Simulation summary

compound & symmetry & case & theory & remark & result \\
\hline
NiSi2 & Fm-3m & Mn substituting for Ni, 1 in 8 & DFT-LDA & - & near-Fermi-level density of states (DOS, window half-width ≈ 0.4 eV) 0.232 states/eV per atom \\
(100)-oriented collapsed tetragonal calcium iron arsenide surface & - & 5.9 Å film & DFT-LDA & doubtful & surface energy γ 1.90 J/m² \\
HfZrO$_{4}$ (hafnium zirconate) & No. 59 & (010)-oriented surface, 5.4 Å film & GGA-PBE & - & E$_{vac}$ − E$_{CBM}$ 2.29 eV \\
MoAlB MAB phase & Cmcm & C substituting for B, 1 in 10 & r²SCAN & - & lattice constant a 3.208 Å; lattice parameter b 13.98 Å; lattice parameter c 3.079 Å; average nearest-neighbor distance at the 2-coordinate dopant site 1.751 Å; relative change in volume per atom -0.404 % \\
Hf4Te3Se5 & - & sheet & GGA-PBE & - & E$_{vac}$ − E$_{F}$ 4.89 eV \\
Si$_{4}$GeC$_{3}$ & No. 215 & - & r2SCAN+D3(BJ) & doubtful & near-Fermi-level density of states (DOS, window half-width ≈ 0.4 eV) 0.087 states/eV per atom \\
indium telluride (In$_{3}$Te$_{4}$) & No. 166 & neutral tellurium self-interstitial, 28-atom cell & PBE+D3(BJ) & - & near-Fermi-level density of states (DOS, window half-width ≈ 0.4 eV) 0.337 states/eV per atom \\
Cd$_{2}$Hg$_{2}$Cl$_{3}$I$_{5}$ & No. 25 & - & PBE+D3(BJ) & - & lattice constant a 4.310 Å; lattice parameter b 4.390 Å; lattice parameter c 22.44 Å \\